First-principles data

Calculations on CoAuO2 (space group #166) with HSE06 (remark: doubtful: it includes the strain energy of another functional's geometry) yield a formation energy of -0.88 eV per atom.